Simulation summary

Within LDA, m-HfO2 (space group P21/c) with substitutional Al at 6.25% and Y at 6.25% of cation sites plus charge-compensating vacancies at 3.12% of O sites (zero pressure, one Hf28Al2Y2O62 SQS) is found to have an average clamped static dielectric constant of 17.0, a smallest principal component of the clamped static dielectric tensor of 14.7, an intermediate principal static κ at fixed strain of 17.8 and a highest principal static relative permittivity at constant strain of 18.5.

An inhibitor layer of pivalic acid (bound by tBuCOOH → C5H9O2* + ½ H2) on bare Cu(111) (1.48 nm² cell) was studied in r²SCAN+rVV10 (remark: this method missed its lab check on layers' densities and losses), where its ΔE_rxn per added molecule, 0 → 0.7 nm⁻² equals -0.93 eV, its ΔE_rxn per added molecule, 0.7 → 1.3 nm⁻² equals -1.02 eV, its ΔE_rxn per added molecule, 1.3 → 2 nm⁻² equals -1.09 eV, its ΔE_rxn per added molecule, 2 → 2.7 nm⁻² equals -1.16 eV, its ΔE_rxn per added molecule, 2.7 → 3.4 nm⁻² equals -0.79 eV and its ΔE_rxn per added molecule, 3.4 → 4 nm⁻² equals 0.16 eV.

Within transition-state theory with Eckart tunneling on ωB97M-V//ωB97X-D3(BJ), the gas-phase reaction between WO2Cl2 and atomic H yielding WO2Cl and HCl by abstraction (remark: not checked against measurements; strong spin-orbit coupling is left out) is found to have a log10 P_rxn (per collision, T = 100 °C, high-pressure limit) of -3.8, a log10 P_rxn (per collision, T = 200 °C, high-pressure limit) of -3.4, a log10 P_rxn (per collision, T = 300 °C, high-pressure limit) of -3.1 and a log10 P_rxn (per collision, T = 400 °C, high-pressure limit) of -3.0.

(001)-oriented polar orthorhombic Hf0.5Zr0.5O2 (space group Pca2_1) between short-circuited (110)-oriented molybdenum electrodes (8 cation planes thick, ordered alloy, bcc Mo strained to fit the film, abrupt single-domain model, polarization counted from cubic fluorite, with 1/2 O removed and 1/2 F added for each outermost cation at its top interface, at the bottom electrode) was studied in PBEsol with a finer k-mesh on r²SCAN+rVV10 geometries (remark: the same calculation in r2SCAN+rVV10 missed its lab check; includes any change in the interface's bonding), where its change in electron Schottky barrier height on polarization reversal (P away from minus toward the electrode) equals 0.21 eV.

An O atom (bonded to 1 In, 1 Ga and 2 Zn; 3.91 Å from the defect) at interstitial H (charge -1; as a hydroxyl; nearest metals Ga at 2.2 Å, Zn at 2.3 Å, Ga at 2.7 Å, Ga at 2.7 Å and In at 3.0 Å) in amorphous-phase InGaZnO4 was studied in r2SCAN (remark: not checked against measurements; a learned potential made the glass; metals trap two of the electrons, and in HSE06 such forms are almost never as stable as charge +1; without the cell's charged background, about 0.2 eV higher per unit of positive charge; with the core hole its sign may differ), where its initial-state O 1s binding energy relative to the average for oxygen in the defect-free film equals 0.51 eV and its initial-state oxygen 1s core-electron binding energy minus that of the same atom without the defect equals -0.20 eV.

a single gas-phase pair of neutral As and Ru atoms (for the lowest-energy unrestricted determinant found) was studied in scalar-relativistic MP2 (remark: unlike r2SCAN's), where its N↑ − N↓ at 0.8 Å separation equals 1, its N↑ − N↓ at 1 Å separation equals 1 and its N↑ − N↓ at 2 Å separation equals 1.

Within r²SCAN+rVV10, the H adatom on GaN(0001) with 3/4 of the top-layer Ga atoms capped by OH and 1/4 by H2O (adsorbate density 0.95 nm^-2) (remark: a self-trapped state could be lower; the gap nearly closes, so it's sensitive to the cell and method; distant slab atoms move, so it may depend on the cell's size; the slab has an unscreened polarization field; the surface is metastable, as it has a lower form) is found to have a non-local van der Waals contribution to the adsorption energy of -0.06 eV, a change in zero-point energy upon adsorption of 0.31 eV and a highest harmonic wavenumber of the adsorbate of 2593 cm-1.

The etch step *Ti + *OH + HF(g) + NH3(g) → *Ti-F + H2O(g) + NH3(g) (HF turning OH into H2O, with NH3 as the proton's relay) on hydroxylated anatase TiO2 (001) surface, 4.7 terminal OH nm⁻² (1.28 nm² slab cell) was studied in ωB97M-V//r²SCAN+rVV10 (remark: not checked against measurements; the product is barely a minimum), where its ΔE from separated reactants to adsorbed products, prior to desorption equals -1.55 eV and its desorption energy of the two gaseous products together equals 1.13 eV.

The removal of one surface atom as GeBr2(g) on initially bare Ge(100), with buckled dimers (p(2×2)), after adsorbing 4.7 Br per nm² (1.28 nm² cell) was studied in r²SCAN+rVV10 (remark: not checked against measurements; an upper bound), where its removal energy at the easiest site found, with any ligands taken from the surface equals 3.61 eV.

Within TASK, interstitial H near the SiO2/Si0.75Ge0.25(001) interface, with the Si0.75Ge0.25 strained to Si (1.9 Å deep in the amorphous SiO2 measured from interface #2, number of bonds: 1 to O for charge +1 e, 1 to Si for charge -1 e) (remark: one site in one model; shallow levels aren't counted; a lower state of another sort isn't counted; its depth differs with its charge) is found to have an equilibrium trap charge state with the Fermi level at E_v of Si0.75Ge0.25 of 1 e and a q (E_F at Si0.75Ge0.25 CBM) of -1 e.

Within rev-vdW-DF2 with HSE06 band edges, O in an interstitial position (O_i) in 2H-tungsten diselenide (atoms exchanged with reservoirs of the pure elements) (remark: a lower state may be missing; not checked against measurements) is found to have a formation energy with the Fermi level at midgap of -0.49 eV and a ground-state defect charge for E_F − E_V = E_g/2 of 0.00 e.

Within r²SCAN + dilute-defect thermodynamics, ZrAl (Cmcm) (0.2 atomic percent excess zirconium) (remark: this method missed its lab check on diffusion in compounds) is found to have an effective diffusion activation energy, Al vacancy mechanism, c direction, 300 °C, including vacancy formation and migration of 2.60 eV, an effective diffusion activation energy, Zr vacancy mechanism, c direction, 300 °C, including vacancy formation and migration of 5.34 eV, a total effective activation energy Q_c for diffusion parallel to the c axis by the Al antisite/vacancy defect pair at 300 °C, sum of formation and migration terms of 7.75 eV, a total effective activation energy Q_c for diffusion parallel to the c axis by the Zr antisite/vacancy defect pair at 300 °C, sum of formation and migration terms of 2.11 eV, an E_a,eff for Al_i-mediated diffusion along [001] at 300 °C (formation + migration) of 4.78 eV and an E_a,eff for Zr_i-mediated diffusion along [001] at 300 °C (formation + migration) of 3.85 eV.

The reaction O-GaMe2* → O-Ga(CH2)* + CH4 (hydrogen transfer between ligands; following O-H* + GaMe3 → O-GaMe2* + CH4; the grafted Ga is bonded to one O and one OH of the surface) on silanol-terminated SiO2(101) in the α-cristobalite structure, α_OH = 4.9 OH/nm² (single silanols only) (in-plane supercell area 1.63 nm²) was studied in ωB97M-V//r²SCAN+rVV10 (remark: not checked against measurements; a lower path may exist), where its activation energy equals 3.99 eV.

Within PBE0-D3(BJ)//ωB97X-D3(BJ), an intermediate complex in the gas-phase protolytic reaction between MoO2Br2 and N2H4 forming MoO2(NH2NH)Br and HBr (2S + 1 = 1, sole reacting bonds: old H-N, new Mo-N) (remark: not checked against measurements) is found to have a ΔH_298 with respect to the isolated reactants of -5.3 kJ/mol.

The cell's unreacted Si-H bonds (8, held in place) around the step Cl* + H* → HCl(g) (at two bonded surface atoms (Si-Cl and Si-H)) on Si(110) slab with H atoms on the remaining surface sites (1.3 nm² per periodic cell) was studied in PBEsol Born charges (remark: not checked against measurements; rough, from few k-points), where its ΣI_IR of their stretches (before the step, E ∥ surface normal) equals 54 km/mol.

HCl adsorbed on AlN(0001), with OH on three in four of the top Al atoms and H2O on the rest (coverage 1.00 per nm², intact) was studied in ωB97M-V//r²SCAN+rVV10 (remark: not checked against measurements; the slab has an unscreened polarization field; the surface is metastable, as it has a lower form; at best metastable, as a reacted form is lower in r2SCAN+rVV10), where its adsorption energy E_ads (negative = exothermic) equals -0.17 eV.